Calculated properties

Compound	Space group	Functional	ρph(300 K) along the best-conducting direction (r2SCAN, SOC-corrected where applicable) [μΩ-cm]
Ru₅Si₃	Pbam, no. 55	r²SCAN	47.12
V5AlC2	Immm	r²SCAN	27.92
In₃NbTi₄	I4/mmm, no. 139	r²SCAN	47.82
AlZr₃O	Cmcm, no. 63	r²SCAN	19.80
CdNb₂C	P6₃/mmc, no. 194	r²SCAN	42.94
Y₂CaSe₃	P3̄m1, no. 164	r²SCAN	51.68
ScVO	P4/nmm	r²SCAN	13.96
LaNi2In2	C2/m	r²SCAN	20.59